First-principles data

(001) Sr4CaFe5O15 surface in P4/m, #83 by r2SCAN meta-GGA -> surface energy γ 1.16 J/m^2
(100) CaSmAlTiO6 surface in Pc, #7 by r2SCAN meta-GGA -> surface energy γ 1.57 J/m^2
(210) NaLi7I8 surface in Fm-3m, #225 by r2SCAN meta-GGA -> surface energy γ 0.16 J/m^2
(001) Hf2Ni9Sn surface in P4/mmm, #123, ISPIN = 1 by GGA-PBEsol -> surface energy γ 2.10 J/m^2
(001) Ta6Re4Au surface in I4/mmm, #139 by r2SCAN meta-GGA -> surface energy γ 2.04 J/m^2
CoIr in P63/mmc, (20-21) surface by r2SCAN meta-GGA -> surface energy γ 2.47 J/m^2
Pt8CrO4(SO4)7 in P-4, (101) surface, no spin by r2SCAN meta-GGA (remark: may be polar) -> surface energy γ 0.85 J/m^2
(023) VCr2C surface in Cmcm, #63, ISPIN = 1 by r2SCAN meta-GGA -> surface energy γ 3.32 J/m^2
Hf2Nb2Fe4Ge3Si4 in Cmm2, (001) surface, another cut by r2SCAN meta-GGA -> surface energy γ 1.51 J/m^2
Zr4CoPd4Sn4 in P-43m, (100) surface by r2SCAN meta-GGA -> surface energy γ 1.59 J/m^2
(221) LiMn2Ga surface in F-43m, #216 by r2SCAN meta-GGA -> surface energy γ 1.41 J/m^2
(111) NiRh4In3 surface in Im-3m, #229 by GGA-PBEsol -> surface energy γ 1.94 J/m^2
(10-10) FeRu3 surface in P-6m2, #187 by r2SCAN meta-GGA -> surface energy γ 2.84 J/m^2
AlAsO4 in P3121, (01-12) surface by r2SCAN meta-GGA -> surface energy γ 0.86 J/m^2
ZrNb3Mn8 in Cm, (100) surface by r2SCAN meta-GGA -> surface energy γ 2.12 J/m^2
(001) WRe3 surface in P42/mmc, #131 by r2SCAN meta-GGA -> surface energy γ 3.15 J/m^2